DFT results

Crystal  Space group  Case  Theory  Electron work function [eV]
TaIr2Zn  I4/mmm  (213) surface plane  r²SCAN  4.74
Ti5Sn2N3  R-3m  (01-12) surface plane  r²SCAN  3.42
LiMgPdSb  F-43m  (100) surface plane  GGA-PBEsol  3.92
Zr2Fe3Ge  P63/mmc  (11-20) surface plane  r²SCAN  4.03
ScFeCo2  R-3m  (0001) surface plane  r²SCAN  3.14
Ba2CuSn3  Fmmm  (110) surface plane  r²SCAN  3.35
A15 Nb3Pt  Pm-3n  (310) surface plane  r²SCAN  4.05
Fe2Co3Ge  P-3m1  (01-12) surface plane  r²SCAN  4.79
NbRhGe  Pnma  (101) surface  r²SCAN  4.18
strontium digallide  P6/mmm  (11-22) surface plane  r2SCAN+rVV10  3.47
ScTiO  P4/nmm  (001) surface plane  r²SCAN  1.60
Bi3Se4  R-3m  (0001) surface plane  r2SCAN+rVV10  4.68
Fe7Ga3  R-3m  (0001) surface plane  r²SCAN  4.29
Ca2Rh3Al5  Ibam  (121) surface plane  r²SCAN  3.04
WCr2  I4/mmm  (211) surface, no spin  r²SCAN  4.24
MgSi  P21/m  (012) surface plane  r²SCAN  4.20
GdCu4In  F-43m  (100) surface plane  r²SCAN  2.95
ScSnO2  R-3m  (01-12) surface plane  r²SCAN  3.83
Y3PtAg2  P4/mmm  (116) surface plane  r²SCAN  3.17
Hf2ZrAs  Cmcm  (041) surface  r²SCAN  3.81
La2YO3  P-3m1  (10-13) surface plane  r2SCAN+rVV10  2.89
Y6Se3S2  R-3m  (0001) surface  r²SCAN  3.87
HfIn  P4/mmm  (100) surface plane  r2SCAN+rVV10  4.26
Ni4B3  Pnma  (013) surface plane, without spin polarization  GGA-PBEsol  5.21
LiIrIn2  Fm-3m  (111) surface plane  r²SCAN  3.60
HfMoTc  Imma  (211) surface  r²SCAN  4.03
MgPtIn  Pnma  (011) surface  r2SCAN+rVV10  3.57
Ti6Pd7Al16  Fm-3m  (100) surface plane  r2SCAN+rVV10  4.54
Co4MnS8  C2/m  (20-1) surface  r²SCAN  4.93
Pt2Bi5  C2/c  (11-1) surface plane  r²SCAN  4.17
Y3Cu4Ge4  Immm  (114) surface plane  r²SCAN  3.95
Zr5Sn3Si  P63/mcm  (0001) surface plane  r²SCAN  3.47